RbK2As7 [P-1] by DFT-r2SCAN -> high-frequency dielectric constant ε_∞ (r2SCAN) 5.22
O8S2Th [I-4m2, #119] by DFT-r2SCAN -> high-frequency dielectric constant ε_∞ (r2SCAN) 2.93
FO4PTe [Cc, #9] by DFT-r2SCAN -> high-frequency dielectric constant ε_∞ (r2SCAN) 2.97
Bi2F5K3O2 [I4/mmm, #139] by DFT-r2SCAN -> high-frequency dielectric constant ε_∞ (r2SCAN) 2.98
magnesium hexafluorosilicate (MgSiF6) [P42nm, #102] by DFT-r2SCAN -> high-frequency dielectric constant ε_∞ (r2SCAN) 1.92
AlBeF5 [I-4, #82] by DFT-r2SCAN -> high-frequency dielectric constant ε_∞ (r2SCAN) 1.97
Ba4CaCdBi4 [I222] by DFT-r2SCAN -> high-frequency dielectric constant ε_∞ (r2SCAN) 10.01
BeP2Si [I-42d, #122] by DFT-r2SCAN -> high-frequency dielectric constant ε_∞ (r2SCAN) 8.68
Ba2GeO6Zr [Fm-3m, #225] by DFT-r2SCAN -> high-frequency dielectric constant ε_∞ (r2SCAN) 4.47
HgPdF4 [I4/mcm] by DFT-r2SCAN -> high-frequency dielectric constant ε_∞ (r2SCAN) 3.77
Hg4SeF6 [Fd-3m] by DFT-r2SCAN -> high-frequency dielectric constant ε_∞ (r2SCAN) 4.20
AlBCaO4 [Pnma, #62] by DFT-r2SCAN -> high-frequency dielectric constant ε_∞ (r2SCAN) 2.94